First-principles data

Task: estimate the r2SCAN meta-GGA result for a (01-18)-oriented rhombohedral ZrTi2B4C surface in R-3m, rhombohedral.
Answer: work function 4.29 eV